Calculated properties

At the r2SCAN+rVV10 level, the band of the C-H stretch of CH3 bonded to N (the 4th highest in wavenumber of 4 such; one mode per cell) at the reacting site after the step Hf(NMe2)4 → Hf(NMe2)3* + NMe2* on Ru(0001) covered by a quarter monolayer of hcp-hollow O in a (2×2) structure (in-plane cell area of 1.0 nm²) (remark: the product may have lower forms) shows an avg. bond length (stretching bonds) of 1.120 Å and a k_∥ (Cartesian, interatomic, along the bond) of 22.7 eV/Å².
At the r2SCAN+rVV10 level, the reaction O-Ti(OMe)3* + H2O → O-Ti(OH)(OMe)2* + MeOH (co-reactant's ligand exchange; following O-H* + Ti(OMe)4 → O-Ti(OMe)3* + MeOH; the grafted Ti is bonded to one O and one OH of the surface) on hydroxylated anatase TiO2(001) with 4.7 terminal OH/nm² (A = 1.28 nm² per surface cell) shows a bond distance of the new Ti-O bond in the product state of 1.90 Å and a bond distance of the new H-O bond in the product state of 1.01 Å.
At the ωB97M-V//ωB97X-D3(BJ) level, the gas-phase dissociation WOCl4(py)⁺ → WCl4(py) + O⁺ (py: pyridine) (remark: not checked against measurements) shows a ΔE_diss(0 K) of 9.92 eV.
At the ωB97M-V/SMD//B3LYP-D4 with no outer waters level, [Fe(C6H6O7)(H2O)3](aq) (octahedral, quintet, ligand bound by 1 alcohol OH and 2 carboxyl O, protonated at carboxyl O and coordinated alcohol O; ligand, in any protonation state: citrate) shows a Fe partial atomic charge (IAO) of 1.42 e, an intrinsic atomic orbital charge on the citrate ligand of -1.68 e, an IAO group charge averaged over the water ligands of 0.09 e, a most positive IAO partial charge among the hydrogen atoms of 0.435 e and a spin population on Fe of 3.78.
According to RPBE, Cr at the Σ19 (116)[1-10] symmetric tilt grain boundary in bcc Mo (one solute atom per 0.61 nm²) (remark: only its sign in r2SCAN was checked against measurements) has a solute-induced change in the work of separation per solute atom in the Rice-Wang model, solute staying where cleavage leaves it (negative = embrittling) of 0.58 eV.
At the r2SCAN+rVV10 level, the etch step F2(g) → 2 F (together on a further Si), with the surface's Si-Si and Si-H parted, and Si-H formed (the first reaction of F2 near the Si-Si dimer bond of (*Si)2(*SiH)SiF) on Si(100)-(2×1), with one H on each dimer atom (1.18 nm² cell) (remark: this method missed its lab check on barriers; another bond may react more easily; other bonds change too; the saddle may be that of another motion) shows a reverse activation energy of 7.39 eV.
According to r2SCAN+rVV10, a single N adatom on the Rh(111) surface (remark: this method missed its lab check on barriers; the slab's magnetism may be an artefact) has a surface migration energy by the hopping mechanism, easiest direction of 0.755 eV.
According to r2SCAN ΔSCF on r2SCAN+rVV10 geometries, a Cl atom (in Cl4Mo; bonded to Mo, and to Au of the surface; one of 2 alike) of the adsorbed product of the step MoCl5 → MoCl4* + Cl* on adsorbate-free Au (111) facet (θ = 0.86 nm⁻²) (remark: its lab check passed, but had no case like this; the real surface's full reconstruction is left out; the product may have lower forms) has a BE(Cl 2p3/2) relative to the Fermi edge with single-line experimental calibration of 197.56 eV.
At the GGA-PBEsol level, diffusion of the pair of substitutional Ti and a vacancy on Si sites in bulk fluorite CoSi2 (remark: not checked against measurements) shows an energy barrier for migration of 1.96 eV.
At the CCSD(T)//ωB97X-D3(BJ) level, the gas-phase dissociative ionization e⁻ + SiMe3(OAc) → SiMe3⁺ + OAc + 2 e⁻ (remark: not checked against measurements) shows a thermochemical threshold at 0 K of 11.61 eV.
At the r2SCAN+rVV10 level, one Cs atom on free-standing monolayer GaSe with one Se vacancy in the upper face (where it lands from below) (remark: this method missed its lab check) shows a z coordinate relative to the sheet's mid-plane of -5.18 Å.
At the binary-encounter-Bethe (BEB) theory on G0W0 levels//ωB97X-D3(BJ) level, gaseous Al(vinyl) (name: vinylaluminium) (remark: not checked against measurements) shows a peak position of the electron-impact ionization cross section of 58 eV.
At the rev-vdW-DF2 level, P* on Si-terminated NbSi2(10-12) (1.0 P/nm², most stable site) (remark: this method missed its lab check on pure metals) shows a P adsorbate formation energy relative to PH3(g) less 3/2 H2(g) (negative means exothermic) of -1.48 eV.
According to DD-r2SCAN, a Si-on-Ga substitution complexed with a Mg-on-Ga substitution in wurtzite GaN (ground-state structure at each charge state q) (remark: not checked against measurements) has a relaxation volume of the defect with charge 0 of -2.6 Å3, a strain derivative of the formation energy in charge state 0 under tensile biaxial strain in the (001) plane of 33 meV/%, a strain sensitivity of the defect formation energy under [100] uniaxial tensile stress, signed minimum over orientations (q = 0) of 0 meV/% and a maximum ∂E_form/∂ε over orientations, uniaxial tension along [100] with lateral relaxation, charge state 0 of 17 meV/%.
According to r2SCAN+rVV10, BN [P6_3/mmc] (layered hexagonal, tensile strain along [2-1-10], remaining stress components relaxed to zero) has a deformation energy ΔE at 1% strain in tension of 2.4 meV/atom, a deformation energy ΔE at 2.5% strain in tension of 14.5 meV/atom, a deformation energy ΔE at 5% strain in tension of 55.6 meV/atom, a deformation energy ΔE at 7.5% strain in tension of 119.7 meV/atom, a deformation energy ΔE at 10% strain in tension of 203.3 meV/atom and a deformation energy ΔE at 12.5% strain in tension of 303.0 meV/atom.
According to r2SCAN on HSE06 geometries, a Sc-on-La substitution in hexagonal La2O3 [P-3m1] (charge +1, spin 1/2, about Cs symmetry, nucleus: La with 7 O at 2.33 to 2.77 Å, 2.77 Å from the atom with the most spin, mean of 2 alike) has a site spin magnetisation (Voronoi-cell integration) of -0.006 electrons.
According to HSE, a Si dangling bond (backed by three O) with added Cl near the interface of SiO2 on Si0.5Ge0.5(001) strained to Si (3.2 Å into the amorphous SiO2 from interface 2) (remark: one site in one model; the site was built around H, so may be tight; a lower structure may be missing; not checked against measurements) has a chlorine binding energy (positive when bound, relative to the free atom) for a charge-conserving reaction at q = 0 of 4.93 eV, a Cl binding energy E_b (free-atom reference, E_F at the Si0.5Ge0.5 VBM, positive = bound) of 4.93 eV, an E_b vs. free Cl atom (E_F = E_v + E_g/2 in Si0.5Ge0.5, > 0 if bound) of 4.93 eV and a chlorine binding energy referenced to the isolated atom in the n-type limit (Fermi energy at the CBM of Si0.5Ge0.5, positive if favorable) of 4.93 eV.
At the HSE06-D3(BJ)//r2SCAN+rVV10 level, a neutral Sb atom on N's site in bare (11-20) face of AlN (in-plane supercell area of 1.07 nm²) (remark: includes a rearrangement of the surface; its k-points omit Γ, so the gap may be too wide) shows a computed gap of the thin slab with its surface states (with Sb in the fifth atomic layer) of 3.23 eV, a highest occupied level of the slab (with Sb in the fifth atomic layer, relative to vacuum) of -5.06 eV and a lowest unoccupied level of the slab (with Sb in the fifth atomic layer, relative to vacuum) of -1.84 eV.
At the r2SCAN molecular dynamics level, one impact of a neutral 50 eV Ar atom on free sheet of graphene (incident along the normal, aimed at a point 0.1 Å from the middle of the widest gap between the top atoms, on a line that passes 1.32 Å from C at the top and 1.36 Å from C at the top, slab at 0 K) (remark: one trajectory, not a mean) shows a total kinetic energy of the atoms remaining at the end of the 254 fs trajectory of 20.48 eV, an end-of-run PE gain (after 254 fs) of 17.32 eV and an energy transferred to the surrounding solid, modelled by damping, over the full 254 fs trajectory of 10.22 eV.
At the r²SCAN level, interstitial C complexed with a Mg-on-Si substitution in 4H-SiC [P6_3mc] (4H polytype, charge +1, Cs symmetry, local vibrational mode: the 6th highest of 8, mostly of atoms other than the defect's C and Mg, in a phonon gap) shows a fraction of the mode's kinetic energy on one C atom 1.52 Å from the defect C atom of 0.66 and a fractional contribution to the mode kinetic energy from a Si atom in the neighbourhood of the defect of 0.16.
At the PBEsol ΔSCF on HSE06 geometries level, a Zn atom (bonded to 5 O at 2.02 to 2.29 Å; 2.4 Å from the defect's centre; 0.6 Å into the amorphous In3GaZn2O8 from the interface) at an O vacancy with added H (charge +3; 1.1 Å into the amorphous In3GaZn2O8 from the interface) in a stack of amorphous In3GaZn2O8 capped with amorphous HfO2 (remark: atoms' shifts narrowly missed their lab check; one small model of the interface; includes a wider rearrangement of the stack; atoms move off their sites; the passivant doesn't stay bonded at the defect) shows an E_B − ⟨E_B⟩ for Zn 2p (average taken inside the amorphous In3GaZn2O8 without the defect) of 0.78 eV, an initial-state (IS) core-level shift ΔE_IS of Zn 2p, with the mean binding energy inside the defect-free amorphous In3GaZn2O8 taken as zero of 0.73 eV and a ΔBE(Zn 2p), final-state component, w.r.t. avg. BE inside defect-free a-In3GaZn2O8 of 0.05 eV.
According to r2SCAN+rVV10, the etch step H(g) → H (on the site's neighbour Si), with the surface's Si-Si parted (the first reaction of H• near the Si-Si back bond of (*Ge)(*GeF)(*Si)SiF) on F-terminated Si0.5Ge0.5(100)-(2×1) with one F per dimer atom (near the site: one Si that starts bonded to Si at 2.35, Si at 2.36, Si at 2.37 and Ge at 2.40 Å, 1.22 nm² cell) (remark: one random arrangement of the alloy) has a product Si-H bond length (new bond) of 1.51 Å.
According to DD-r2SCAN, the H interstitial complexed with a Mg-on-Si substitution in β-Si3N4 [P6_3/m] (μ_tot(q = 0) = 1 μB, μ_tot(q = -1) = 0 μB, q = -1 in a metastable atomic configuration) (remark: such values missed their lab check) has an E_rel (q = 0, from the q = -1 geometry) of 0.86 eV, a HR factor, q = 0, starting at the q = -1 geometry of 11, an effective phonon energy ħΩ in charge state 0, along the 0/-1 configuration coordinate of 70 meV, an E_rel (q = -1, from the q = 0 geometry) of 0.99 eV, a HR factor, q = -1, starting at the q = 0 geometry of 11 and an effective phonon energy ħΩ in charge state -1, along the 0/-1 configuration coordinate of 80 meV.
According to HSE, F on O's site next to a vacancy of O in alpha-quartz GeO2 [P3121] (charge 0, spin 1/2, about C1 symmetry, nucleus: O with 2 Ge at 1.73 to 1.78 Å, 1.78 Å from the atom with the most spin, the lower in isotropic coupling's size of 2 such) (remark: this charge is never the stable one) has a p-orbital spin population in the atom's PAW sphere of 0.037 electrons.
According to ωB97M-V//ωB97X-D3(BJ), the gas-phase protolysis HfI4 + HN(CH3)2 → Hf(N(CH3)2)I3 + HI (remark: this method missed its lab check on activation energies) has a 298 K activation enthalpy for the singlet channel measured from the separated-reactant asymptote of 46.4 kJ/mol.
At the r2SCAN+rVV10//rev-vdW-DF2 level, the reaction CH3CH(CH2)CH3* → CH3C(CH2)CH3* + H* on Al-terminated θ-CuAl2(001) precovered with 2.7 (Cp) per nm² (in-plane cell area 1.83 nm²) (remark: the same calculation in rev-vdW-DF2 missed its lab check on clean surfaces' barriers; the layer rearranges into a higher form than its reference, and a lower one may exist) shows an energy barrier for the surface reaction from the adsorbed initial state of 1.25 eV and a reverse activation energy relative to the separately adsorbed products of 1.50 eV.
At the rev-vdW-DF2 level, the band of the umbrella of CH3 bonded to Si (3 modes per cell) at the reacting site after the step O-H* + SiMe3(NMe2) → O-SiMe3* + HNMe2 on hydroxylated α-Al2O3(1-102) surface with 4.1 terminal and 4.1 bridging OH groups per nm² (in-plane cell area of 1.2 nm²) (remark: not checked against measurements; the product may have lower forms) shows an IR intensity per cell from the dynamic dipole normal to the surface of 12 km/mol.
According to LDA, layered hexagonal phase of GaN containing strontium at 4.17% and germanium at 4.17% of the cation sites, constrained to stay flat (fully relaxed Ga44Sr2Ge2N48 supercell, one special quasi-random structure) (remark: not checked against measurements) has a unit-cell parameter a of 3.319 Å and a unit-cell parameter c of 4.667 Å.
At the RPBE on r2SCAN geometries level, vacancy-assisted Os migration in MoC (molybdenum carbide) [P-6m2] (Mo-site substitutional–vacancy pair, vacancy also on the Mo site) (remark: not checked against measurements; activation energies built on it missed their lab check) shows a diffusion barrier along [001] of 3.30 eV, an upper bound on the migration barrier for three-dimensional diffusion of 4.02 eV and an energy of the highest solute–vacancy exchange transition state above the lowest-energy solute–vacancy pair of 2.57 eV.
According to GGA-PBEsol, an uncharged 180° domain wall in an SnS-type monolayer of Sn2SeTe (Sn and Se above, Sn and Te below) (started on a row with an upper metal, two walls per 6 cells) (remark: not checked against measurements; the wall may be at a saddle, and functionals differ widely) has a domain wall formation energy (< 0 when stripe domains are lower in energy) of 7.98 meV/Å and a maximum polar displacement within a domain as a fraction of the single-domain value of 0.52.
At the RPBE level, lattice diffusion of Pd in fcc Ir (remark: the same calculation in r2SCAN missed its lab check) shows an activation energy of diffusion, E_a, with any defect formation energy included of 3.91 eV.
According to PBEsol + harmonic transition-state theory on rescaled r2SCAN geometries and vibrations, interstitial B (B(i)) diffusion in TaN (tantalum nitride) [P-62m] (ground state B_N with the N atom pushed out, slow direction lying in (001)) (remark: not checked against measurements; one saddle of the network is mostly a move of host atoms, with an assumed prefactor; most of the impurity would be trapped at vacancies, so a measured diffusivity would be lower) has a log10 diffusivity (m²/s, T = 100 °C) of -50.9, a log10 diffusivity (m²/s, T = 400 °C) of -31.3, a log10 diffusivity (m²/s, T = 800 °C) of -22.2, an apparent activation energy of the diffusion coefficient at 400 °C of 3.25 eV and a base-10 logarithm of the Arrhenius prefactor for diffusion in m²/s at 400 °C of -7.0.